[HSEsol] Mg2ZnCd2O5 (space group Cm) (remark: doubtful: it includes the strain energy of another functional's geometry): energy of mixing from Mg2Zn3O5 and Mg2Cd3O5 in the Imm2 structure = 4.397 meV/atom